Simulation summary

Calculations on YSc15SnSi15O56 (P1) with r²SCAN yield a density of 4.43 g/cm³, an energy above competing phases of 84 meV/atom and a cohesive energy of 6.69 eV/atom. Calculations on Cr2Ti2O7 (Pc) with r2SCAN+U yield a shear modulus of 102 GPa and a Young's modulus of 264 GPa.